Computed values

Calculations on interstitial O near the interface of amorphous HfO2 on amorphous In3GaZn2O8 (4.3 Å into the amorphous In3GaZn2O8 from interface 2, bonded to 1 In + 2 O at charge +2, bonded to 3 In + 1 Zn at charge -2) with hybrid DFT (HSE06) (remark: one site in one model; a metastable level; the glass itself may hold the carrier; includes a wider rearrangement of the stack; not converged with the cell's size; this method missed its lab check) yield a thermodynamic charge-state transition energy (0/-1) measured from the valence band top of amorphous In3GaZn2O8 of 1.82 eV, an Ec − E(0/-1), amorphous In3GaZn2O8 of 0.45 eV, a thermodynamic charge-state transition energy (0/-1) measured from the valence band top of amorphous HfO2 of 1.95 eV, an Ec − E(0/-1), amorphous HfO2 of 3.60 eV, a thermodynamic charge-state transition energy (-1/-2) measured from the valence band top of amorphous In3GaZn2O8 of 0.87 eV and an Ec − E(-1/-2), amorphous In3GaZn2O8 of 1.39 eV.